Simulation summary

* NaSbO2 (space group #15): optB88-vdW directionally averaged hole effective mass (harmonic mean) 0.955 m_e
* Mg3ZnS2Te2 (space group #5): r2SCAN directionally averaged hole effective mass (harmonic mean) 0.678 m_e, highest zone-center phonon frequency of the computed cell 333.5 cm^-1, E_mix (ref. Mg2STe and Zn2STe, both I-42d) 9.094 meV atom⁻¹
* YGa2Cu3O6 (space group #12): AM05 (remark: doubtful) directionally averaged hole effective mass (harmonic mean) 3.086 m_e
* Ag2HgGeS2Te2 (space group #5): mBJ (remark: doubtful) directionally averaged hole effective mass (harmonic mean) 0.407 m_e